Q: What does r2SCAN-D4//ωB97X-D3(BJ) give for the gas-phase reaction Si(OCH3)3(CH2CH2CH3) + SiH3OH → Si(OCH3)2(OSiH3)(CH2CH2CH3) + CH3OH (second reactant: a molecular model of a lone silanol, in its smallest model; surface modeled: silica) (remark: not checked against measurements)?
A: The activation enthalpy at 298 K (from separated reactants, singlet path) is 64.0 kJ/mol.

Task: estimate the HSE06 on r2SCAN geometries result for an In atom (neighbours O at 2.01, 2.07, 2.09 and 2.10 Å; nearest metal Ga at 3.23 Å; 4.42 Å from the defect) at an O vacancy (charge +1; the missing O was bonded to 3 In and 1 Ga; nearest metals Ga at 1.7 Å, In at 1.9 Å, In at 2.4 Å, In at 3.2 Å and Ga at 3.4 Å) in amorphous In-Ga oxide (In:Ga = 3:1) (remark: a learned potential made the glass; it may ionize in a larger cell; this form is never the stable one in HSE06).
Answer: net s spin on the atom (in its PAW sphere) 0.006 electrons, net p spin on the atom (in its PAW sphere) 0.004 electrons and net d spin on the atom (in its PAW sphere) 0.001 electrons

Task: estimate the PBEsol on rescaled r2SCAN geometries result for an isolated 1.14 nm thick (100) slab of Rh in Fm-3m (6 atomic layers, with 6.9 N atoms/nm² adsorbed in an ordered layer on the top face, 300 K, current along [011]) (remark: not checked against measurements).
Answer: ballistic conductance per width (Fermi level shifted by -0.2 eV) 19.2 G₀/nm, ballistic conductance per width (Fermi level shifted by -0.1 eV) 19.3 G₀/nm, ballistic conductance per width (Fermi level shifted by +0.1 eV) 20.3 G₀/nm and ballistic conductance per width (Fermi level shifted by +0.2 eV) 19.7 G₀/nm

Task: estimate the transition-state theory on r2SCAN+rVV10 result for the reaction [C5H13O2Si]* + Mo(CO)6 → [C5H13O2Si]Mo(CO)5* + CO at a full inhibitor layer of trimethoxy(propyl)silane (bound by Si(nPr)(OMe)3 → SiC5H13O2* + CH2O* + ½ H2; 2.0 per nm²) on bare W(110) surface (1.48 nm² cell, gas at 10 Pa) (remark: not checked against measurements; an unconfirmed saddle; with estimated vibrations).
Answer: log10 of the prefactor of the reaction from the adsorbed state in s⁻¹ (250 °C) 10.0 and log10 of the rate constant of the reaction from the adsorbed state in s⁻¹ (250 °C) -5.7

Q: What does PBEsol ΔSCF on r2SCAN+rVV10 geometries give for a C atom (bonded to 3 H and C) of intact adsorbed butanal on OH-terminated amorphous Al2O3 (7.2 OH nm⁻²) (coverage 0.90 per nm²) (remark: one small patch, and a learned potential made the glass; the surface is metastable, as it has a lower form)?
A: The core-level C 1s binding energy (from the vacuum level of the adsorbate-free surface, calibrated to one measured line) is 290.60 eV.

Task: estimate the PBEsol ΔSCF on HSE06 geometries result for a Si atom (bonded to 3 C at 1.89 to 1.90 Å and 1 Si at 2.45 Å; 1.5 Å from the defect's centre; 0.7 Å into the 4H-SiC from the interface at the Si face (0001) of 4H-SiC) at an O vacancy (charge 0; 0.9 Å into the amorphous SiO2 from the interface at the Si face (0001) of 4H-SiC) in a stack of nitrided SiO2 on the polar faces of 4H-SiC (remark: atoms' shifts narrowly missed their lab check; one small model of the interface; the frozen core made Si's shifts 12% too large in test molecules).
Answer: core-level Si 2p binding-energy shift (relative to the mean line inside the 4H-SiC without the defect) -0.22 eV, initial-state part of the Si 2p shift (relative to the mean line inside the 4H-SiC without the defect) -0.17 eV and final-state (screening) part of the Si 2p shift (relative to the mean line inside the 4H-SiC without the defect) -0.05 eV

Q: What does r2SCAN give for Zr2Si in I4/mcm?
A: The lattice constant a is 6.629 Å and the lattice constant c is 5.298 Å.
In the lab, it shows a = 6.612, c = 5.294 Å (CuAl2 type (C16), X-ray diffraction).

Q: What does PBE0-D3(BJ)/SMD//B3LYP-D4 with no outer waters give for the aqueous conversion of [Mn(C3H4N2)(H2O)5]²⁺ (octahedral, sextet, ligand bound by 1 ring N, protonated at ring N) to [Mn(C3H4N2)(H2O)4]²⁺ (trigonal bipyramidal, sextet, ligand bound by 1 ring N, protonated at ring N) (balanced by liquid water; ligand, in any protonation state: imidazole) (remark: not checked against measurements)?
A: The standard Gibbs energy change at 25 °C is 6.8 kJ/mol.

Q: What does r2SCAN give for an O atom (bonded to 1 In, 1 Ga and 2 Zn; 2.63 Å from the defect) at interstitial H (charge +1; as a hydroxyl; nearest metals Ga at 2.5 Å, In at 2.5 Å, In at 2.6 Å, Ga at 2.7 Å and In at 2.8 Å) in amorphous phase of In-Ga-Zn-O with 4:2:3 cation stoichiometry (remark: not checked against measurements; a learned potential made the glass; without the cell's charged background, about 0.2 eV higher per unit of positive charge; with the core hole its sign may differ)?
A: The initial-state O 1s binding-energy shift (relative to its element's mean in the defect-free film) is -0.08 eV and the initial-state O 1s binding-energy shift (relative to the same atom without the defect) is -0.05 eV.

Task: estimate the rev-vdW-DF2//r2SCAN+rVV10 result for the etch step *RuO3 + *Cl → RuO3Cl(g) (the Ru is an adatom, and takes Cl from the terrace) on Ru(0001) with 4.0×10¹⁴ Cl/cm² on its terrace (1.01 nm² cell) (remark: not checked against measurements; the product is barely a minimum).
Answer: reaction energy (to the adsorbed products, before desorption) 1.01 eV

Task: estimate the collision-limit rate theory on ωB97M-V//ωB97X-D3(BJ) result for the gas-phase conversion of (C5H5)Ni(allyl) to (C5H5)NiH by AlH(CH3)2 with release of Al(CH2CHCH2)(CH3)2 (remark: not checked against measurements; no saddle was found, and the real rate may be far lower; needs a change of spin, so may be far slower).
Answer: log10 of an upper bound on the rate constant in cm³ molecule⁻¹ s⁻¹ (100 °C, triplet path, high-pressure limit) -18.3, log10 of an upper bound on the rate constant in cm³ molecule⁻¹ s⁻¹ (200 °C, triplet path, high-pressure limit) -16.0, log10 of an upper bound on the rate constant in cm³ molecule⁻¹ s⁻¹ (300 °C, triplet path, high-pressure limit) -14.4 and log10 of an upper bound on the rate constant in cm³ molecule⁻¹ s⁻¹ (400 °C, triplet path, high-pressure limit) -13.3

Task: estimate the scalar-relativistic r2SCAN result for an isolated pair of neutral C and Cs atoms (lowest electronic state found, spin-unrestricted).
Answer: expectation value of S² (0.45 Å apart) 0.76, expectation value of S² (0.5 Å apart) 0.76, expectation value of S² (0.6 Å apart) 0.76, expectation value of S² (0.7 Å apart) 0.75, expectation value of S² (0.8 Å apart) 0.75 and expectation value of S² (0.9 Å apart) 0.75

Task: estimate the r2SCAN+rVV10 result for a (110) superlattice of perovskite SrTiO3 and BaTiO3 (1 and 3 cation planes in turn, stress-free, space group Pm, pseudocubic axes a ≤ b) (remark: not checked against measurements).
Answer: lattice constant a 3.983 Å, lattice constant b 3.983 Å, lattice constant c 3.968 Å, volume per formula unit 62.94 Å³, mean bond angle at the anions that join octahedra 173.0 degrees and largest deviation of a cell angle from 90° 0.2 degrees

Q: What does DD-r2SCAN give for the point defect Pt_Ga in gallium nitride (GaN) (net spin 3 μB at charge 0 and 2 μB at charge -1) (remark: the carrier changes its orbital on the way; such barriers missed their lab check, and real ones can be far lower)?
A: The Marcus capture barrier (electron capture at charge 0) is 0.09 eV, the classical capture barrier from the configuration-coordinate curves (hole capture at charge -1) is 1.97 eV and the Marcus capture barrier (hole capture at charge -1) is 1.69 eV.

Task: estimate the a mean-field microkinetic model on RPBE//rev-vdW-DF2 (worse than guessing on published processes) result for thermal ALD of CuAl2 on Al-terminated θ-CuAl2(001) from Cu(P(CH3)3)(acac), then Al(CH3)3, then H2 (doses: 10 Pa for 2 s then 100 Pa for 10 s then 100 Pa for 10 s, with 5 s purges, acac: acetylacetonate) (remark: this model missed its lab check; the precursor already loosens a ligand as it lands; the model has no sink for the precursor's carbon, so any that stays limits growth; saturation is unsure, as dense layers rebuild the surface; the cycles deposit an excess of the co-reactant's metal, with solid Al2O3 favoured; the co-reactant alone keeps depositing its own metal).
Answer: net Al growth per cycle (400 °C) 2.2 atoms/nm² and net Cu growth per cycle (400 °C) 0.0053 atoms/nm²

Q: What does r2SCAN+rVV10 give for monoclinic P21/c ZrO2 doped with 6.25% Ce on the cation sites (clamped to the polar phase's (111) plane at +3% biaxial strain, in its own lowest orientation, one quasi-random Zr30Ce2O64 cell)?
A: The effective coordination number of Ce is 6.6, the mean bond length of Ce is 2.259 Å, the effective coordination number of Zr is 6.7, the mean bond length of Zr is 2.148 Å, the effective coordination number of O is 3.4 and the mean bond length of O is 2.151 Å.

Q: What does DD-PBE0 on HSE06 geometries give for the (C_N–P_Si) defect complex in β-Si3N4 in P63/m (charge +1, spin 1/2, on the N site with 3 Si at a mean 1.73 Å, about Cs symmetry, nucleus: P with 3 N at 1.66 Å and 1 C at 1.74 Å, part of the defect, 1.74 Å from the atom with the most spin) (remark: the isotropic part lacks core polarization)?
A: The isotropic ³¹P hyperfine coupling a is -91.3 MHz and the axial ³¹P hyperfine coupling b (A∥ = a + 2b) is 4.78 MHz.

Q: What does HSE06 on r2SCAN geometries give for C_As at the Ga core of the 90° Shockley partial dislocation in gallium arsenide (GaAs) in F-43m (Burgers vector 1/6⟨112⟩, line along ⟨110⟩, glide plane (111), core structure: glide set, with the double-period reconstruction, one defect per 16.0 Å of line) (remark: the same calculation in r2SCAN missed its lab check in Si; the core shifts or is rebuilt, so it depends on the defects' spacing; includes the potential of a charged line, which depends on the cell)?
A: The binding energy to the dislocation (positive if they attract, Fermi level at mid-gap, charge +1 at the core and -1 in the bulk) is 0.39 eV and the binding energy to the dislocation (positive if they attract, charge -1) is -0.01 eV.

Q: What does ωB97M(2)//PBE0-D3(BJ) give for the gas-phase reaction MoF2 → MoF + F?
A: The bond dissociation enthalpy at 298 K is 514.0 kJ/mol.

Task: estimate the r2SCAN ΔSCF result for an In atom (with a share of the trapped electrons; neighbours O at 2.16, 2.20, 2.25, 2.27 and 2.28 Å; nearest metal Ga at 2.98 Å; 1.94 Å from the defect) at an O vacancy (charge 0; the missing O was bonded to 2 In and 2 Zn; nearest metals Zn at 1.6 Å, Zn at 1.7 Å, In at 1.9 Å, In at 2.6 Å and Ga at 3.4 Å) in amorphous In-Ga-Zn oxide (In:Ga:Zn = 2:1:2) (remark: not checked against measurements; a learned potential made the glass).
Answer: core-level In 3d binding-energy shift (relative to its element's mean in the defect-free film) -0.17 eV

Task: estimate the RPBE//r2SCAN+rVV10 result for the reaction O-HfBr3* + H2O + H2O → O-HfBr2(OH)* + HBr + H2O (co-reactant's ligand exchange; following O-H* + HfBr4 → O-HfBr3* + HBr; the grafted Hf is bonded to one O and one OH of the surface) on low-cristobalite SiO2(101) with 4.9 single silanol groups per square nanometre (1.63 nm² cell) (remark: r2SCAN+rVV10 missed its lab check on barriers; a lower path may exist; the products lie above the transition state; the saddle covers only part of the step).
Answer: activation barrier (from the adsorbed state) 0.94 eV, transition-state energy (relative to the separated reactants) 0.14 eV and overall barrier (largest rise from any state to a later one, desorption included) 0.97 eV

Q: What does RPBE//r2SCAN+rVV10 give for the reaction O-H* + Zr(NMe2)4 → O-Zr(NMe2)3* + HNMe2 (first ligand exchange) on amorphous Ta2O5 surface with an OH density of 4.7 nm⁻² (1.27 nm² cell) (remark: not checked against measurements; one patch of a glass that a learned potential made; other bonds change too)?
A: The reaction energy (from the separated reactants to the separated products) is -0.58 eV and the desorption energy of the gaseous product is -0.49 eV.

Q: What does HISS give for Se on Si's site next to interstitial H in diamond cubic Si in Fd-3m (net spin 0 μB at charge +1 and 1 μB at charge 0) (remark: depends on the cell's size; such values missed their lab check)?
A: The vertical photoionization energy (electron release from charge 0) is 0.06 eV, the vertical emission energy if radiative (hole capture at charge 0) is 1.36 eV and the vertical photoionization energy (hole release from charge +1) is 1.42 eV.

Q: What does TASK on r2SCAN geometries give for the 3C polytype of SiC (F-43m) with bismuth substituting for 3.12% of the carbon at a dopant density of 1.5×10²¹ cm⁻³ (periodic array of neutral dopants, at the undoped r2SCAN lattice, no spin-orbit coupling) (remark: not checked against measurements)?
A: The shift of the conduction band edge on doping (aligned at the host's cores) is -0.165 eV, the spectral weight kept by the conduction band edge is 95 % and the share of the conduction band edge on Bi is 3.5 %.